[PBE] Be(CN)₂ [P-43m]: calculated density = 1.32 g cm⁻³, decomposition energy (negative if stable) = 268 meV/atom, cohesive energy Ec = 6.09 eV atom⁻¹
[PBEsol] TiTaRe [I4mm]: calculated density = 14.51 g cm⁻³, Fermi-level density of states = 0.83 per eV per atom
[r2SCAN] CrNbF₆ [I4/mmm]: calculated density = 3.14 g cm⁻³, decomposition energy (negative if stable) = 69 meV/atom, cohesive energy Ec = 4.94 eV atom⁻¹
[PBE] LiCr₂F₆ [R3]: calculated density = 3.41 g cm⁻³, decomposition energy (negative if stable) = 54 meV/atom, cohesive energy Ec = 4.44 eV atom⁻¹, Fermi-level density of states = 0.35 per eV per atom
[r2SCAN] Mg3Rh [C2/m]: calculated density = 4.03 g cm⁻³, cohesive energy Ec = 2.98 eV atom⁻¹, Fermi-level density of states = 0.328 per eV per atom
[r²SCAN+U] Fe3SiO5 [C2/m]: calculated density = 4.83 g cm⁻³
[r2SCAN] NaBaInSb₂ [I-4m2]: calculated density = 5.33 g cm⁻³, decomposition energy (negative if stable) = 40 meV/atom, cohesive energy Ec = 2.87 eV atom⁻¹, Fermi-level density of states = 0.01 per eV per atom
[r2SCAN] CaWO₄ [I4₁/amd]: calculated density = 5.30 g cm⁻³, decomposition energy (negative if stable) = 55 meV/atom, cohesive energy Ec = 6.39 eV atom⁻¹ [experimental value: CaWO4 (scheelite, I41/a): density 6.1 g/cm³ (specific gravity)]
[r2SCAN] Lu₂AuO₂Br₃ [P-1]: calculated density = 6.84 g cm⁻³, cohesive energy Ec = 5.08 eV atom⁻¹
[r2SCAN] CaMoO3 [R-3c]: calculated density = 5.11 g cm⁻³, decomposition energy (negative if stable) = 58 meV/atom, cohesive energy Ec = 5.84 eV atom⁻¹, Fermi-level density of states = 0.21 per eV per atom [experimental value: CaMoO3 (perovskite type, Pnma): density 5.171 g/cm³ (X-ray cell volume)]
[r2SCAN] WMo₃O₈ [P1]: calculated density = 7.59 g cm⁻³, decomposition energy (negative if stable) = 40 meV/atom, cohesive energy Ec = 6.04 eV atom⁻¹, Fermi-level density of states = 0.22 per eV per atom
[r2SCAN] RbBF₄ [P4/nbm]: calculated density = 3.09 g cm⁻³, decomposition energy (negative if stable) = 31 meV/atom, cohesive energy Ec = 4.93 eV atom⁻¹
[r2SCAN] BaCu₂O₃ [I4₁/amd]: calculated density = 6.02 g cm⁻³, decomposition energy (negative if stable) = 40 meV/atom, cohesive energy Ec = 4.52 eV atom⁻¹
[PBE] Y₃Cu₂ [P4/mbm]: calculated density = 5.54 g cm⁻³, decomposition energy (negative if stable) = 52 meV/atom, cohesive energy Ec = 4.09 eV atom⁻¹, Fermi-level density of states = 1.48 per eV per atom
[r2SCAN] Na₃WO₄Cl [P4/nmm]: calculated density = 3.95 g cm⁻³, decomposition energy (negative if stable) = 3 meV/atom, cohesive energy Ec = 4.93 eV atom⁻¹
[r²SCAN+U] NaCrVO₄ [Cmc2₁]: calculated density = 4.54 g cm⁻³